First-principles data

Within HSE06, a gold dopant on an iron site in FeIr$_3$ (Pm$\bar{3}$m) (1-in-8 replacement) (remark: doubtful: it includes the strain energy of another functional's geometry) is found to have a ΔE$_{sub}$ of 1.96 eV. Within r²SCAN, a bismuth dopant on a lead site in AgBr$_4$ClPb$_2$ (C2/m) (1-in-6 replacement) is found to have a ΔE$_{sub}$ of 1.87 eV. A mercury dopant on a zinc site in Ga$_2$Ti$_5$Zn (C2/m) (1-in-4 replacement) was studied in r2SCAN+D3(BJ), where its ΔE$_{sub}$ equals 0.10 eV. A gold dopant on a phosphorus site in silver tetrathiophosphate (Pmn2$_1$) (1-in-4 replacement) was studied in SOGGA (remark: doubtful: it includes the strain energy of another functional's geometry), where its ΔE$_{sub}$ equals 3.01 eV. An oxygen dopant on a nitrogen site (next to 2 Hf, 2 Ta and 2 Zr) in HfN$_6$Ta$_2$Zr$_3$ (Cm) (1-in-18 replacement) was studied in PBEsol, where its ΔE$_{sub}$ equals -1.11 eV. Au substituting for Ga in chalcopyrite CuGaS2 (I-42d) (1 in 8) was studied in PBEsol, where its ΔE$_{sub}$ equals 2.36 eV. Within MACE-MPA-0 (machine-learned potential), a magnesium dopant on a zinc site in CdHg$_2$Te$_4$Zn (P$\bar{4}$2m) (1-in-4 replacement) is found to have a ΔE$_{sub}$ of -0.79 eV. Within HSE06, Se substituting for Sb in Sr2SbBr (R-3m) (1 in 7) (remark: doubtful: it includes the strain energy of another functional's geometry) is found to have a ΔE$_{sub}$ of -1.07 eV. Within LDA, an antimony dopant on a selenium site (site 2 of 3) in Ga$_3$InSe$_3$Te (P3m1) (1-in-12 replacement) (remark: doubtful: it includes the strain energy of another functional's geometry) is found to have a ΔE$_{sub}$ of 1.41 eV. Within LDA, Sb substituting for W in NbW3CN3 (P-6m2) (1 in 9) (remark: doubtful: it includes the strain energy of another functional's geometry) is found to have a ΔE$_{sub}$ of 4.76 eV. S substituting for O (next to 6 Ba) in Ba3NiO4 (R-3c) (1 in 16) was studied in mBEEF (remark: doubtful: it includes the strain energy of another functional's geometry), where its ΔE$_{sub}$ equals 1.42 eV. A lead dopant on an indium site in In$_2$S$_2$Se (C2/c) (1-in-12 replacement) was studied in HSE06, where its ΔE$_{sub}$ equals 1.53 eV. A phosphorus dopant on a selenium site (6-fold site) in Bi$_3$Se$_4$ (R$\bar{3}$m) (1-in-16 replacement) was studied in PBEsol+D3(BJ) (remark: doubtful: it includes the strain energy of another functional's geometry), where its ΔE$_{sub}$ equals 0.46 eV. A tin dopant on a germanium site in Ge$_2$Sc$_5$Te$_2$ (Cmce) (1-in-8 replacement) was studied in PBEsol, where its ΔE$_{sub}$ equals 0.63 eV. A silicon dopant on a phosphorus site (site 2 of 3) in Al$_6$AsP$_5$ (Cm) (1-in-15 replacement) was studied in r²SCAN, where its ΔE$_{sub}$ equals 3.04 eV. Within LDA, I substituting for S (site 1 of 5) in Hf3Ta2S5Se5 (P3m1) (1 in 15) (remark: doubtful: it includes the strain energy of another functional's geometry) is found to have a ΔE$_{sub}$ of 0.31 eV. A palladium dopant on a molybdenum site in gamma-molybdenum monocarbide (P$\bar{6}$m2) (1-in-18 replacement) was studied in HSE06, where its ΔE$_{sub}$ equals 3.75 eV. A titanium dopant on an iron site in iron(III) vanadate (Pnc2) (1-in-4 replacement) was studied in HSE06 (remark: not the ground state; doubtful: it includes the strain energy of another functional's geometry), where its ΔE$_{sub}$ equals -4.34 eV. A sodium dopant on a lithium site (site 1 of 2) in GeLi$_2$Se$_4$Zn (Pc) (1-in-8 replacement) was studied in PBEsol, where its ΔE$_{sub}$ equals 0.35 eV. Within r²SCAN, Sb substituting for Te (4-fold site) in K6InTe4Cl (P63mc) (1 in 8) is found to have a ΔE$_{sub}$ of 2.27 eV. Within PBEsol, a silver dopant on a copper site in stannite CdCu$_2$SnTe$_4$ (1-in-8 replacement) is found to have a ΔE$_{sub}$ of 0.08 eV. Within r²SCAN, an iodine dopant on a selenium site in Au$_3$FrSe$_2$ (P$\bar{3}$m1) (1-in-12 replacement) is found to have a ΔE$_{sub}$ of 1.24 eV. Within LDA, a nickel dopant on a cobalt site in marcasite-type cobalt diselenide (1-in-8 replacement) (remark: doubtful: it includes the strain energy of another functional's geometry) is found to have a ΔE$_{sub}$ of 0.33 eV. Within N12, a sulfur dopant on an antimony site in Al$_2$As$_3$In$_2$Sb (P3m1) (1-in-4 replacement) is found to have a ΔE$_{sub}$ of -0.28 eV.